{"compound": "AuMg5Pd4", "space_group": "P4/mmm", "method": "DFT (r2SCAN)", "permittivity at 633 nm (ε1)": -11, "permittivity at 633 nm (ε2)": 7.1}
{"compound": "IrMgRhSn", "space_group": "F-43m", "system": "193Ir Mössbauer spectroscopy", "method": "DFT (r2SCAN)", "isomer shift against Ir metal (Ir) [mm/s]": -1.05, "quadrupole splitting (Ir) [mm/s]": 0.00}
{"compound": "Mg2MnO6Ta", "space_group": "P2_1/m", "method": "r2SCAN+U", "sizes of spin moments (with spin-orbit coupling, Mn) [μB]": 3.36}
{"compound": "Cr4PdRh", "space_group": "F-43m", "method": "DFT (r2SCAN)", "magnetic moment [μB/atom]": 0.00}
{"compound": "ordered Mg2.5Zn0.5In4", "space_group": "I-4", "method": "DFT (r2SCAN)", "permittivity at 633 nm (ε1)": -33, "permittivity at 633 nm (ε2)": 24}
{"compound": "Br4CuTl2", "space_group": "P4/mmm", "method": "r2SCAN+rVV10", "formation energy [eV/atom]": -0.69}
{"compound": "Rb2K2OAt2", "space_group": "I4/mmm", "method": "r2SCAN+rVV10", "mean Bader basin volume (Rb) [Å³]": 30.3, "mean Bader basin volume (K) [Å³]": 21.9, "mean Bader basin volume (O) [Å³]": 21.8, "mean Bader basin volume (At) [Å³]": 65.9}
{"compound": "Al3Cu2NiY2Zr", "space_group": "Amm2", "method": "DFT (r2SCAN)", "interband ε2 (0.5 eV)": 60, "interband ε2 (0.75 eV)": 35, "interband ε2 (1 eV)": 27, "interband ε2 (1.25 eV)": 24, "interband ε2 (1.5 eV)": 22, "interband ε2 (2 eV)": 19}